Calculated properties

formula; symmetry; system; experiment; functional; remark; result
FOTi (0001); No. 166; 5.8 Å thick; -; GGA-PBE; -; net magnetization 0.33 μB/atom
TiCrC2; R-3m; (11-20) surface, 5.9 Å film; -; RPBE; doubtful; WF 3.94 eV
SbSe4Ta; No. 8; two-dimensional structure, 2-layer-thick film; -; PBE+D3(BJ); -; DOS within ~0.2 eV of E_F 0.301 states/eV per atom
O6V2Zn; No. 5; molybdenum dopant on a vanadium site, 1 of 8 replaced; -; r²SCAN; -; "net spin magnetic moment per cell 1 μB; largest on-site spin moment 0.306 μB"
CoRu3Si8; No. 221; -; -; GGA-PBEsol; doubtful: it includes the strain energy of another functional's geometry; E_f -0.38 eV/atom
BiGeSbTe4; No. 160; two-dimensional structure, 2-layer-thick film; -; rVV10; doubtful; WF 4.37 eV
MoO3-II; -; niobium dopant on a molybdenum site, 1 of 8 replaced; -; rev-vdW-DF2; -; "unit-cell parameter a 3.863 Å; length of lattice vector b 3.732 Å; c-axis length 7.297 Å; mean distance between the dopant and its 4 nearest neighbours 1.924 Å; volume change per atom 0.299 %"
HfSeTe; No. 156; sulfur dopant on a selenium site, 1 of 9 replaced; -; PBE+D3(BJ); -; ΔE_sub -0.51 eV
Li2NbO6Ta; No. 146; neutral missing niobium atom, 40 atoms/cell; -; GGA-PBE; -; "average outward relaxation of the first-neighbor shell around the defect 0.312 Å; largest displacement of a host atom 0.586 Å"
Cl2Zn; No. 166; two-dimensional structure, 2-layer-thick film; -; DFT-LDA; -; electron affinity χ 3.88 eV
AsNbP; No. 12; chlorine dopant on a phosphorus site, 1 of 12 replaced; -; GGA-PBE; -; DOS within ~0.4 eV of E_F 0.223 states/eV per atom
Ge3Pd5Pt; No. 38; -; -; DFT-LDA; -; "DOS within ~0.4 eV of E_F 0.227 states/eV per atom; formation energy referenced to the P-62m phases of Pd2Ge and Pt2Ge -2.673 meV/atom"
brookite (O2Ti); -; (010)-oriented surface, 9.2 Å thick; O2Ti (phase not stated): electron affinity = 3.9 eV; WC; -; electron affinity χ 5.46 eV
ordered W0.5Mo0.5Pt; No. 25; manganese dopant on a molybdenum site, 1 of 8 replaced; -; r2SCAN+rVV10; -; "DOS within ~0.4 eV of E_F 0.568 states/eV per atom; spin polarization ratio near the Fermi energy 2.61 %; net spin magnetic moment per cell 3.438 μB; largest on-site spin moment 3.805 μB"
C3Hf2N3Zr4 (100); No. 12; 9.8 Å thick; -; SevenNet-0 (machine-learned potential); -; surface energy per unit area 2.63 J/m^2
zinc blende BiIn (110); -; 9.7 Å thick; -; GGA-PBE; -; E_vac − E_VBM 4.13 eV